First-principles data

r2SCAN+rVV10 predicts that the removal of one surface atom as RuBr3(g) on initially unpassivated ruthenium (10-10) surface with bromine adsorbed to an areal density of 4.4 atoms/nm² (0.92 nm² slab cell) (remark: not checked against measurements; an upper bound; its electronic state is in doubt; r2SCAN+rVV10's magnetism here may be an artefact) has a ΔE_rem (minimum over sites found, any ligands supplied by the surface) of 9.73 eV. RPBE//r2SCAN+rVV10 predicts that the removal of one surface atom as H2O(g) on initially bare α-MoO3(010), after adsorbing 5.4 HBr per nm² (1.29 nm² cell) (remark: not checked against measurements; a rebuilt layer, which a real surface needn't reach; an upper bound; the slab may be too thin) has a ΔE_rem (minimum over sites found, any ligands supplied by the surface) of 1.31 eV.